Computed values

CaGe3S4 (Pm); DFT-HSE06; computed Eg 1.1 eV
NaCuZr2Se5 (Cmcm); DFT-r2SCAN; CBM effective mass 0.76 m₀